DFT results

We ran r²SCAN+rVV10 on VAsO4 (Pbcn) and found that its E_f is -1.87 eV/atom.
When Zn8In7BiP8S8 (R3m) is calculated with B3LYP, the E_f is -0.59 eV/atom.
When Mg3BN3 (P4/mmm) is calculated with r²SCAN, the E_f is -1.00 eV/atom.
We ran r²SCAN on Ti16Sn3RuO40 (P1) and found that its E_f is -2.97 eV/atom.
We ran r²SCAN+rVV10 on ZnBe3Te4 (P-43m) and found that its E_f is -0.46 eV/atom.
When LiRh2Zn3 (Cmmm) is calculated with r²SCAN, the E_f is -0.46 eV/atom.
We ran r²SCANh on Ba16SbP7O24N8 (Cm) and found that its E_f is -2.52 eV/atom.
When SnH3CPO3 (P2_1/c) is calculated with r²SCAN+rVV10, the E_f is -1.22 eV/atom.
We ran r²SCAN on ScV3O9 (C2/c) and found that its E_f is -2.79 eV/atom.
We ran r²SCAN on Gd2Mo3O12 (P-42_1m) and found that its E_f is -2.69 eV/atom.
We ran r²SCAN+rVV10 on Sr(N3)2 (Fddd) and found that its E_f is -0.30 eV/atom. In experiments on it, the formation enthalpy is 8.8 kJ/mol (298 K).
We ran r²SCAN+rVV10 on Ag8Hg3Sn4WSe16 (P1) and found that its E_f is -0.20 eV/atom.
We ran r²SCAN on Ru5ZnGe4 (P4/mmm) and found that its E_f is -0.20 eV/atom.
When PrNi3Sb2 (C2/m) is calculated with r²SCAN, the E_f is -0.54 eV/atom.
When Y2MgSe4 spinel is calculated with r²SCAN, the E_f is -1.99 eV/atom.
When Mg31TlGe16 (I-43m) is calculated with B3LYP, the E_f is -0.37 eV/atom.
We ran r²SCAN on La2C2Se (C2/c) and found that its E_f is -1.15 eV/atom.
When Ni5Be4Zn (P4/mmm) is calculated with r²SCAN, the E_f is -0.42 eV/atom.
When NiZn4 (I4/m) is calculated with r²SCAN, the E_f is -0.14 eV/atom.
When SrTcP (P4/nmm) is calculated with r²SCAN+rVV10, the E_f is -0.77 eV/atom.
When Ag8Mg3Ga4IrF28 (Pm) is calculated with r²SCAN, the E_f is -2.34 eV/atom.
We ran r²SCAN on Ca6MoO8 (Fm-3m) and found that its E_f is -3.00 eV/atom.
We ran r²SCAN+rVV10 on Tb2SbSe (Pmmn) and found that its E_f is -1.75 eV/atom.
We ran r²SCAN on Ti4Ni2O (Fd-3m) and found that its E_f is -1.15 eV/atom.